Computed values

We ran DFT (PBEsol) on zirconium mononitride (P6_3/mmc, No. 194) and found that its a is 3.163 Å and its lattice constant c is 5.437 Å.

When FeTeS (Pmn2_1, No. 31) is calculated with HSE06 hybrid DFT, the calculated bandgap energy is 1.39 eV.

When the (110) facet of RuNiAl2 intermetallic (P4/mmm, No. 123) (film 6.3 angstroms in thickness) is calculated with DFT (PBE) (remark: doubtful: it includes the strain energy of another functional's geometry), the surface energy per unit area is 1.91 J/m^2.

When WGeSi (Cmcm, No. 63) is calculated with DFT-LDA, the volume per atom is 13.9 Å³ per atom.

As measured, EuS (cubic, Fm-3m) has a work function of 3.3 eV. When a europium(II) sulfide(001) slab (Fm-3m, No. 225) (film 11.4 angstroms in thickness) is calculated with DFT (PBE) (remark: doubtful), the work function φ is 2.92 eV.

When a chalcopyrite copper gallium selenide(110) slab (film 13.8 angstroms in thickness) is calculated with MACE-MPA-0 (machine-learned potential), the surface energy per unit area is 0.37 J/m^2.

We ran revTPSS on a neutral O vacancy (site 4 of 4) in HfSnGe2O8 (Cmm2) (24-atom cell, from the pure elements) (remark: doubtful: it includes the strain energy of another functional's geometry) and found that its defect formation enthalpy ΔH_f is 4.16 eV.

We ran DFT (PBEsol) on Ga4AlAs3PSb (Cm, No. 8) and found that its CBM effective mass is 0.05 m_e.

We ran DFT (PBEsol) on a L12 MnNi3(111) slab (film 8.1 angstroms in thickness) and found that its average nearest-neighbor distance is 2.446 Å, its film thickness (nucleus to nucleus) is 6.191 Å and its smallest interatomic separation is 2.441 Å.

We ran optB86b-vdW on a CoPtGeSi(100) slab (P2_1, No. 4) (film 14.4 angstroms in thickness) (remark: doubtful: it includes the strain energy of another functional's geometry) and found that its surface energy per unit area is 1.02 J/m^2.

We ran DFT (PBEsol) on a CsCl-type HfRu(110) slab (film 4.5 angstroms in thickness) and found that its electronic density of states near the Fermi level (within about 0.2 eV) is 0.634 states/eV per atom.

We ran MACE-MPA-0 (machine-learned potential) on the neutral phosphorus self-interstitial in gallium(III) phosphide (Ga-rich limit, 32-atom supercell) and found that its defect formation enthalpy ΔH_f is 4.09 eV.

When O substituting for N in BAlN2 (P-4m2) (under -1% of biaxial strain in the (001) plane (on the ordered crystal's own axes), 25% O) is calculated with r2SCAN meta-GGA, the calculated largest energy gap near the Fermi level is 1.395 eV and the calculated HOMO-LUMO energy gap ΔE_HL is 0.000 eV.

We ran optB88-vdW on an ultrathin sheet of CrMoAs2I2 (remark: doubtful: the cells may differ in a second way, such as a distortion that only some of them made, so their differences needn't come from the stated change) and found that its total magnetic moment per atom is 0.45 μB per atom.

We ran GW (G₀W₀@PBE) on scandium aluminate (R32, No. 155) and found that its calculated bandgap energy is 7.03 eV.

We ran DFT (PBE) on an In2CTe(11-20) slab (R3m, No. 160) (film 4.0 angstroms in thickness) and found that its calculated E_g (direct) is 1.239 eV.

We ran PET-OMat-S (machine-learned potential) on NaY2ScS4 (sodium yttrium scandium sulfide) (C2/m, No. 12) and found that its volume per atom is 20.5 Å³ per atom.

When a KAgSiO3(001) slab (C2/c, No. 15) (film 10.0 angstroms in thickness) is calculated with r2SCAN meta-GGA, the ionisation energy is 4.06 eV.

When WCo2Ni2Si7 (R3m) is calculated with DFT-LDA, the electronic density of states near the Fermi level (within about 0.4 eV) is 0.336 states/eV per atom.

We ran PBE+D3(BJ) on S substituting for Se (next to 3 Bi) in MnBi2Se2Te2 (P1) (1 in 8) and found that its total spin moment m_s of the cell is 0.000 μ_B and its highest spin magnetic moment among all atomic sites is 4.149 μ_B.

We ran DFT (PBEsol) on cadmium germanium nitride (P3m1, No. 156) and found that its electronic density of states near the Fermi level (within about 0.2 eV) is 0.117 states/eV per atom.

We ran RPBE on an orthorhombic SZO(001) slab (Pnma, No. 62) (film 5.8 angstroms in thickness) (remark: doubtful: it includes the strain energy of another functional's geometry) and found that its surface energy per unit area is 0.90 J/m^2.

When WMoP3As (Cm) is calculated with DFT (PBEsol), the electronic density of states near the Fermi level (within about 0.4 eV) is 0.192 states/eV per atom.

We ran MACE-MPA-0 (machine-learned potential) on the (11-20) surface of Ga3As2Sb (P3m1) (6.2 Å film) and found that its surface energy per unit area is 0.48 J/m^2.